{"compound": "CH3 on CH-precovered Ru(0001) (13.8 CH/nm²)", "system": "supercell area of 1.02 nm²", "method": "r2SCAN+rVV10//rev-vdW-DF2", "remark": "the same calculation in rev-vdW-DF2 missed its lab check on clean surfaces", "adsorption energy ΔE_ads (exothermic negative) [eV]": -0.73, "adsorption energy penalty vs. the clean surface (positive = weaker binding) [eV]": 1.74}
{"compound": "methyl-terminated OSG (SiCOH) with Me/Si ≈ 0.67 (Si27C18O45H54 cell)", "system": "reaction Si-O + NH3 → Si-NH2 + H-O of one molecule with one Si-O bond, representative scissile bond of 1.61 Å, attacked Si center 4-fold coordinated by O, departing O 2-fold by Si with a bond angle of 139°", "method": "r2SCAN+rVV10", "remark": "barely checked against measurements; the glass is a bond-switching model; probably about 0.2 eV too low, to judge by coupled cluster on molecules", "E(TS) − E(free molecule) − E(empty glass) [eV]": 1.69, "E_TS − E(lowest state of the molecule beside the bond) [eV]": 1.93}
{"compound": "an adlayer of acac on Ir(111)", "system": "1.03 nm² cell, acac: acetylacetonate", "method": "optB88-vdW//rev-vdW-DF2", "remark": "not checked against measurements", "E_f/adsorbate (mean) at 1.0 per nm², gas references CH4, H2O and H2 [eV]": 4.10, "E_f/adsorbate (mean) at 1.9 per nm², gas references CH4, H2O and H2 [eV]": 4.03, "E_f/adsorbate (mean) at 2.9 per nm², gas references CH4, H2O and H2 [eV]": 4.28, "E_f/adsorbate (mean) at 3.9 per nm², gas references CH4, H2O and H2 [eV]": 4.42}
{"compound": "clean tungsten (110) surface", "system": "ordered monolayer of the carboxylic acid C19H38O2 (R-COOH → RCOO* + ½ H2, R = octadecyl), 4.04 molecules per square nanometre, with 2 in the computational cell", "method": "rev-vdW-DF2", "remark": "this kind of calculation missed its lab check; such changes were mostly too negative", "ΔWF upon coating [eV]": -2.00}
{"compound": "CH2 adsorbed on the Co/Si-terminated CoSi(100) surface", "method": "rev-vdW-DF2", "remark": "this method missed its lab check", "E_form using CH4 gas and H2 gas as references [eV]": 0.84}
{"compound": "polar orthorhombic (Pca21) HfO2 with La on 3.12% of the cation sites, Al on 3.12% of the cation sites and compensating vacancies on 1.56% of the O sites", "system": "stress-free, one quasi-random Hf30LaAlO63 cell, single domain, axis 1 the long one and 3 along the polarization as counted from fluorite", "method": "r2SCAN", "remark": "not checked against measurements", "C11 [GPa]": 363, "C22 [GPa]": 369, "C33 [GPa]": 369, "C23 [GPa]": 116, "C13 [GPa]": 101, "C12 [GPa]": 133}
{"compound": "amorphous InGaZnO4 of low density (5.53 g/cm³)", "system": "Ga atom (bonded to 4 O at 1.84 to 1.97 Å), defect-free, quenched sample 5", "method": "r2SCAN with semicore states", "remark": "such values missed their lab check; a learned potential made the glass", "⁷¹Ga quadrupolar coupling constant C_Q [MHz]": -25.6}
{"compound": "reaction SiN(CH3)2* → N(CH3)2* + Si* on Si-terminated PtSi(011) (axes b < a < c)", "method": "harmonic transition-state theory on rev-vdW-DF2", "remark": "this method missed its lab check on barriers", "log10(k_f/s⁻¹) at 200 °C": 11.2, "log10(k_f/s⁻¹) at 300 °C": 11.6, "log10(k_f/s⁻¹) at 400 °C": 11.8, "log10 of the reverse rate constant in s⁻¹ at 300 °C, per site at unit coverages": 9.4}